Computed values

r²SCAN on HSE06 geometries gives Hf on Al's site next to Li on Al's site in wurtzite AlN (space group P63mc) (charge +1, spin 1, about Cs symmetry, nucleus: Al with 4 N at 1.87 to 1.91 Å, 1.91 Å from the atom with the most spin, mean of 2 alike) (remark: the isotropic part lacks core polarization) a ²⁷Al isotropic hyperfine coupling constant of -12.4 MHz and a ²⁷Al anisotropic hyperfine constant b (A∥ = a + 2b) of 0.64 MHz.
r²SCAN on HSE06 geometries predicts that the (Si_{Al}–Si_{Al}) defect complex in α-Al₂O₃ (charge +1, spin 1/2, about C1 symmetry, nucleus: Al with 6 O at 1.84 to 1.98 Å, 3.36 Å from the atom with the most spin) (remark: this charge is never the stable one; the isotropic part lacks core polarization) has a ²⁷Al isotropic hyperfine coupling constant of 18.2 MHz and a ²⁷Al anisotropic hyperfine constant b (A∥ = a + 2b) of 1.12 MHz.